DFT results

Compound & Symmetry & Case & Functional & Remark & Surface energy [J/m2] \\
\hline
AlPtY (2 1 0) & Pnma, #62 & - & r²SCAN & - & 1.4 \\
Pb2Zr (3 2 1) & I4/mcm, #140 & - & r²SCAN & perhaps lowered by a distortion & 0.8 \\
Al2Cu2O5 (0 0 1) & Pna2_1, #33 & - & r2SCAN+U & - & 1.3 \\
K2Th2Se5 & Cmc21 & (001) surface & r²SCAN & - & 0.2 \\
BiTe2 (20-21) & P-3m1, #164 & - & rev-vdW-DF2 & - & 0.3 \\
InCuCo2Hf3Sb2 (1 0 0) & Imm2, #44 & no spin & r²SCAN & - & 1.9 \\
Ca2SF2 (01-11) & P-3m1, #164 & - & r²SCAN & - & 0.5 \\
Re2AgLiO8 (1 2 3) & I-4, #82 & - & r²SCAN & perhaps lowered by a distortion & 0.2 \\
Zr4CsN5 (0001) & R3m, #160 & - & r2SCAN+rVV10 & - & 0.3 \\
BaPdPt2 & R-3m & (0001) surface & r²SCAN & - & 0.9 \\
HgNaAs7O18 (10-14) & R3m, #160 & - & r2SCAN+rVV10 & - & 0.8 \\
Ta3Sc5B4C6 (10-12) & P3m1, #156 & - & r²SCAN & - & 2.5 \\